Simulation summary

compound & symmetry & case & functional & remark & result \\
\hline
Mg$_2$MoS$_5$ (magnesium molybdenum sulfide) & Cmcm, orthorhombic & under 15 GPa pressure & HSE06 & - & calculated E$_g$ 0.00 eV \\
W6Si3C2N & P2 & +1% biaxial strain in the (001) plane, other dimensions held & PBEsol & - & DOS near E$_F$ (about ±0.4 eV) 0.476 states/eV per atom; energy difference ΔE with respect to the unstrained lattice 4.991 meV/atom; avg. in-plane stress (+ = tension) 5.994 GPa \\
LiHfRhGe (lithium hafnium rhodium germanide) & F$\bar{4}$3m, cubic & - & WC & - & incompressibility 151 GPa \\
CaHF & P-43m & - & DSH & - & median of the optical transition energies 12.37 eV \\
LaPt$_4$Ag intermetallic & F$\bar{4}$3m, cubic & - & OFR2 & - & E$_f$ -0.75 eV/atom \\
WIr$_2$Co intermetallic & Amm2, orthorhombic & - & BEEF-vdW & - & E$_f$ -0.24 eV/atom \\
Li$_8$O$_8$SiSn & Amm2, orthorhombic & - & PBEsol & - & E$_f$ -2.17 eV/atom \\
MnFeGe & Pmmn & +1.6% biaxial strain in the (001) plane & LDA & - & energy difference ΔE with respect to the unstrained lattice 5.893 meV/atom; avg. in-plane stress (+ = tension) 4.758 GPa \\
NaTi$_2$O$_4$ (sodium titanium oxide) & Imm2, orthorhombic & - & LAK & doubtful: it includes the strain energy of another functional's geometry & E$_f$ -2.98 eV/atom \\
Nb$_2$MnTe$_4$ (niobium manganese telluride) & C2/m, monoclinic & 120° spin spiral & WC & - & magnetic moment 0.00 μ_B/atom \\
GaFe & Pm-3m & - & PBEsol & - & magnetic moment 0.32 μ_B/atom \\
TiAl$_7$ intermetallic & Fm$\bar{3}$m, cubic & (001)-plane biaxial strain: +2%, cell clamped out of plane & HSE06 & - & DOS near E$_F$ (about ±0.2 eV) 0.564 states/eV per atom; energy difference ΔE with respect to the unstrained lattice 7.498 meV/atom; avg. in-plane stress (+ = tension) 3.744 GPa \\
NiPtAu$_2$Ag$_4$ intermetallic & Pm, monoclinic & - & r2SCAN & - & distance from gold to the closest atom in its first coordination shell 2.735 Å; maximum first-shell Au–neighbour separation r$_{max}$ 2.960 Å \\
carbon tetrafluoride & C2/c, monoclinic & under 4 GPa pressure & r2SCAN+D3(BJ) & - & lowest ω$_{opt}$(Γ) (< 0 if imaginary) 73.85 cm^-1 \\
AgRu intermetallic & P4/mmm, tetragonal & - & LDA & doubtful & highest spin magnetic moment among all atomic sites 0.000 Bohr magnetons \\
NaUO4 & R-3m & +2.4% biaxial strain in the (0001) plane & PBEsol & - & lowest ω$_{opt}$(Γ) (< 0 if imaginary) 112.8 cm^-1 \\